Calculated properties

Within HSE06, BiCu4Mg (F-43m) is found to have a DOS near E_F (about ±0.4 eV) of 0.270 states/eV per atom, a VRH shear modulus G of 31.51 GPa, a VRH Young's modulus of 84.30 GPa, a C11 of 117.6 GPa, a C12 of 71.15 GPa and a C44 of 38.64 GPa.

Within HSEsol, MoW3 (C2/m) is found to have a DOS near E_F (about ±0.4 eV) of 0.364 states/eV per atom.

The (110) surface of InGa4Al (C2/m) (11.8 Å film) was studied in r2SCAN (remark: doubtful: it includes the strain energy of another functional's geometry), where its E_surf equals 0.5 J/m^2.

Within LDA, the (100) surface of NaO2Cl (C2/c) (11.6 Å film) is found to have an E_vac − E_VBM of 5.3 eV.

CoHf6Se2 (P31m) was studied in HSE12, where its DOS near E_F (about ±0.4 eV) equals 0.394 states/eV per atom.

Within r2SCAN, a F_i^0 center in AlGa2Sc2N5 (R3m) (40-atom supercell) is found to have a maximum host-atom displacement Δr_max of 1.978 Å.

A film with its surfaces parallel to the (100) planes of Ga2ZnPt2 (roughly 14 angstroms thick, using the ordered phase's crystallographic axes) was studied in r2SCAN, where its vacuum work function equals 5.0 eV.

An O_F center (next to 1 Sn) in SnPbRb2F6 (R3) (sublattice concentration 1/24) was studied in HSE06 (remark: doubtful: a missing or small moment may come from starting with too little spin, or none), where its calculated max. energy gap near E_F equals 2.058 eV and its calculated energy separation between the highest filled and lowest empty states equals 0.000 eV.